{"formula": "YScO₃ (yttrium scandate)", "sg": "P6₃/mmc", "case": "under biaxial strain of -1.5% in the (0001) plane", "xc": "PET-OMat-S+D3(BJ) (machine-learned potential)", "energy relative to the unstrained cell [meV/atom]": 5.772, "mean in-plane stress, positive in tension [GPa]": -4.700}
{"formula": "O₈Si₃Zr", "sg": "R3m", "case": "2 GPa", "xc": "HSE06@PBE", "computed band gap [eV]": 6.12}
{"formula": "ZrC12", "sg": "Fm-3m", "xc": "PET-OMat-S (machine-learned potential)", "volume [Å³ per atom]": 7.3}
{"formula": "Al₅N₆Sc", "sg": "R32", "xc": "PBE0", "computed smallest direct gap [eV]": 4.718}